Crystal, Space group, Case, Theory, Result
(100) MgZnO2 surface, Pna2_1, 8.5 Å thick film, DFT (PBEsol), ionization potential 5.63 eV
IrAl3, P42/mnm, "(100) surface, 13.1 Å film", DFT (PBEsol), work function 4.41 eV
BaH5O3Br, P4/nmm, "S-for-Br substitution, 1 of 4 replaced", DD-RSH-CAM, calculated gap between filled and empty levels 3.788 eV; net spin moment of the cell 1 μB; largest spin moment on one atom 0.880 μB
Ga7Te10, R32, "C-for-Ga substitution (site 1 of 3), 1 of 14 replaced", HSE06 hybrid DFT, substitution energy 5.17 eV